{"compound": "TlBPAs", "space_group": "R3m", "system": "on the lattice of InBPAs", "method": "BLYP", "computed Eg [eV]": 0.00}
{"compound": "VMgAs", "space_group": "Fmm2", "method": "GGA-PBEsol", "mean density of states in a window of roughly ±0.2 eV centred on EF [states/eV per atom]": 0.985, "spin polarization near EF [%]": 17.40, "maximum local spin moment [μB]": 0.916}